Computed values

At the SevenNet-l3i5 (machine-learned potential) level, CuPdAsO (P4/nmm, No. 129) shows a ΔHf of -0.30 eV per atom.
According to r2SCAN, GaMoOF2 (P4/mmm, No. 123) has a ΔHf of -1.61 eV per atom.
According to PBEsol, SnLu2O (P4/nmm, No. 129) has a ΔHf of -1.89 eV per atom.
At the PBEsol level, NbCr2MnO8 (Cm) shows a ΔHf of -2.07 eV per atom.
According to r2SCAN, cubic double perovskite WMgBa2O6 has a ΔHf of -3.05 eV per atom.
According to PBEsol, MnTlCsCl4Br2 (I-4m2, No. 119) has a ΔHf of -1.21 eV per atom.
At the HSE06+D3(BJ) level, ScHI2 (R3m, No. 160) (remark: doubtful: it includes the strain energy of another functional's geometry) shows a ΔHf of -1.41 eV per atom.
At the r2SCAN level, NiFe5Re (R3m, No. 160) (remark: doubtful) shows a ΔHf of 0.11 eV per atom.
According to PBEsol, Ga3Pd4MgCa2 (P-4m2, No. 115) has a ΔHf of -0.72 eV per atom.
At the MS-PBEl level, ReVMo2Te8 (Imm2, No. 44) (remark: doubtful: it includes the strain energy of another functional's geometry) shows a ΔHf of -0.23 eV per atom.
According to SevenNet-0 (machine-learned potential), Cs2Zn2SbP (P-6m2) has a ΔHf of -0.37 eV per atom.
According to r2SCAN, Ge5S2SeTe2 (R-3m, No. 166) has a ΔHf of -0.06 eV per atom.